Task: estimate the r²SCAN result for LaRh3As2 [C2/m].
Answer: mean Bader charge on lanthanum atoms 1.60 e, mean Bader charge on rhodium atoms -0.34 e and mean Bader charge on arsenic atoms -0.29 e

Q: What does r²SCAN give for La5Pd2Al [I4/mcm]?
A: The mean Bader charge on lanthanum atoms is 1.01 e, the mean Bader charge on palladium atoms is -1.65 e and the mean Bader charge on aluminum atoms is -1.77 e.

Task: estimate the r²SCAN result for LaTiPt2Zn [I-4m2].
Answer: mean Bader charge on lanthanum atoms 1.60 e, mean Bader charge on titanium atoms 1.44 e, mean Bader charge on platinum atoms -1.59 e and mean Bader charge on zinc atoms 0.14 e

Task: estimate the r2SCAN+rVV10 result for AcUHfS6 [P-31c].
Answer: mean Bader charge on actinium atoms 2.19 e, mean Bader charge on uranium atoms 2.20 e, mean Bader charge on hafnium atoms 2.27 e and mean Bader charge on sulfur atoms -1.11 e

Task: estimate the r²SCAN result for Mg2Cu3Al2 [R-3m].
Answer: mean Bader charge on magnesium atoms 1.49 e, mean Bader charge on copper atoms -1.82 e and mean Bader charge on aluminum atoms 1.24 e

Q: What does r²SCAN give for Pd13Si2 [P-1]?
A: The mean Bader charge on palladium atoms is -0.18 e and the mean Bader charge on silicon atoms is 1.19 e.

Task: estimate the r²SCAN result for RaNi2S4 [P21/m].
Answer: mean Bader charge on radium atoms 1.53 e, mean Bader charge on nickel atoms 0.52 e and mean Bader charge on sulfur atoms -0.64 e

Task: estimate the r²SCAN result for Y2Co3Ge [P63/mmc].
Answer: mean Bader charge on yttrium atoms 1.50 e, mean Bader charge on cobalt atoms -0.61 e and mean Bader charge on germanium atoms -1.16 e

Task: estimate the r²SCAN result for BaSnNb2O8 [C2/m].
Answer: mean Bader charge on barium atoms 1.69 e, mean Bader charge on tin atoms 2.66 e, mean Bader charge on niobium atoms 2.71 e and mean Bader charge on oxygen atoms -1.22 e

Task: estimate the r2SCAN+rVV10 result for La6Si2AsI3 [C2/m].
Answer: mean Bader charge on lanthanum atoms 1.42 e, mean Bader charge on silicon atoms -2.04 e, mean Bader charge on arsenic atoms -1.84 e and mean Bader charge on iodine atoms -0.87 e

Task: estimate the r²SCAN result for NaAl(CN2)2 [Pbcn].
Answer: mean Bader charge on sodium atoms 0.87 e, mean Bader charge on aluminum atoms 2.56 e, mean Bader charge on carbon atoms 1.80 e and mean Bader charge on nitrogen atoms -1.76 e

Q: What does r2SCAN+rVV10 give for InGaGeF6 [P3m1]?
A: The mean Bader charge on indium atoms is 0.96 e, the mean Bader charge on gallium atoms is 2.19 e, the mean Bader charge on germanium atoms is 1.53 e and the mean Bader charge on fluorine atoms is -0.78 e.

Task: estimate the r²SCAN result for Ni12InSb3 [P4/mmm].
Answer: mean Bader charge on nickel atoms -0.13 e, mean Bader charge on indium atoms 0.53 e and mean Bader charge on antimony atoms 0.34 e

Q: What does r2SCAN+rVV10 give for Rb2PtSb2 [Cmcm]?
A: The mean Bader charge on rubidium atoms is 0.75 e, the mean Bader charge on platinum atoms is -0.85 e and the mean Bader charge on antimony atoms is -0.33 e.

Q: What does r²SCAN give for Ti5ZnBi2 [I4/mcm]?
A: The mean Bader charge on titanium atoms is 0.92 e, the mean Bader charge on zinc atoms is -1.37 e and the mean Bader charge on bismuth atoms is -1.61 e.

Task: estimate the r²SCAN result for MgAu3Zn2 [P4/mmm].
Answer: mean Bader charge on magnesium atoms 1.63 e, mean Bader charge on gold atoms -0.94 e and mean Bader charge on zinc atoms 0.60 e

Task: estimate the r2SCAN+rVV10 result for C13H19NO [Cc].
Answer: mean Bader charge on carbon atoms 0.12 e, mean Bader charge on hydrogen atoms 0.05 e, mean Bader charge on oxygen atoms -1.17 e and mean Bader charge on nitrogen atoms -1.36 e

Task: estimate the r²SCAN result for Sr2Fe2Si2C [C2/m].
Answer: mean Bader charge on strontium atoms 1.37 e, mean Bader charge on iron atoms -0.13 e, mean Bader charge on silicon atoms -0.64 e and mean Bader charge on carbon atoms -1.22 e

Q: What does r²SCAN give for Hf4TiRh3 [Pmmm]?
A: The mean Bader charge on hafnium atoms is 1.22 e, the mean Bader charge on titanium atoms is 0.54 e and the mean Bader charge on rhodium atoms is -1.80 e.

Task: estimate the r2SCAN+U result for La5Ti5O17 [Pnnm].
Answer: mean Bader charge on lanthanum atoms 2.18 e, mean Bader charge on titanium atoms 2.30 e and mean Bader charge on oxygen atoms -1.32 e

Q: What does r²SCAN give for chromium monosilicide [P4/nmm]?
A: The mean Bader charge on chromium atoms is 0.31 e and the mean Bader charge on silicon atoms is -0.31 e.

Q: What does r²SCAN give for MgCu5In2 [P4/mmm]?
A: The mean Bader charge on magnesium atoms is 1.59 e, the mean Bader charge on copper atoms is -0.33 e and the mean Bader charge on indium atoms is 0.04 e.

Task: estimate the r2SCAN+rVV10 result for FrY5Te8 [C2/m].
Answer: mean Bader charge on francium atoms 0.82 e, mean Bader charge on yttrium atoms 1.85 e and mean Bader charge on tellurium atoms -1.26 e

Q: What does r2SCAN+rVV10 give for NaOsCl5 [C2/c]?
A: The mean Bader charge on sodium atoms is 0.89 e, the mean Bader charge on osmium atoms is 1.52 e and the mean Bader charge on chlorine atoms is -0.48 e.

Task: estimate the r²SCAN result for Sc8As4PS3 [R-3m].
Answer: mean Bader charge on scandium atoms 1.67 e, mean Bader charge on arsenic atoms -1.74 e, mean Bader charge on phosphorus atoms -1.86 e and mean Bader charge on sulfur atoms -1.52 e

Q: What does r2SCAN+rVV10 give for C8H30N4O12P4 [P-1]?
A: The mean Bader charge on carbon atoms is -0.14 e, the mean Bader charge on hydrogen atoms is 0.31 e, the mean Bader charge on phosphorus atoms is 3.63 e, the mean Bader charge on oxygen atoms is -1.51 e and the mean Bader charge on nitrogen atoms is -1.17 e.

Task: estimate the r²SCAN result for Sr2LaIr9 [R-3m].
Answer: mean Bader charge on strontium atoms 1.34 e, mean Bader charge on lanthanum atoms 1.68 e and mean Bader charge on iridium atoms -0.48 e

Q: What does r²SCAN give for BaSr4Nb5O15 [P4/mmm]?
A: The mean Bader charge on barium atoms is 1.55 e, the mean Bader charge on strontium atoms is 1.63 e, the mean Bader charge on niobium atoms is 2.48 e and the mean Bader charge on oxygen atoms is -1.37 e.

Task: estimate the r²SCAN result for Ta3Mn [P4/mmm].
Answer: mean Bader charge on tantalum atoms 0.23 e and mean Bader charge on manganese atoms -0.68 e

Q: What does r²SCAN give for PrCr2Si2C [P4/mmm]?
A: The mean Bader charge on praseodymium atoms is 1.53 e, the mean Bader charge on chromium atoms is 0.79 e, the mean Bader charge on silicon atoms is -0.83 e and the mean Bader charge on carbon atoms is -1.46 e.

Task: estimate the r²SCAN result for VRh5Al4 [P4/mmm].
Answer: mean Bader charge on vanadium atoms 1.14 e, mean Bader charge on rhodium atoms -1.91 e and mean Bader charge on aluminum atoms 2.10 e

Task: estimate the r2SCAN+rVV10 result for SrInI3 [Cmcm].
Answer: mean Bader charge on strontium atoms 1.54 e, mean Bader charge on indium atoms 0.68 e and mean Bader charge on iodine atoms -0.74 e